{"formula": "ScNi2", "sg": "Fd-3m", "xc": "DFT (PBEsol)", "density of states within about 0.2 eV of the Fermi level [states/eV per atom]": 0.723}
{"formula": "FePt2Ni", "sg": "P4/mmm", "case": "under biaxial strain of +1.5% in the (001) plane", "xc": "r2SCAN meta-GGA", "density of states within about 0.2 eV of the Fermi level [states/eV per atom]": 0.580, "mean Fermi velocity [10⁵ m/s]": 4.249, "spin polarisation near the Fermi level [%]": -56.98, "largest spin moment on one atom [μB]": 3.508, "energy relative to the unstrained cell [meV/atom]": 5.502, "mean in-plane stress, positive in tension [GPa]": 4.262}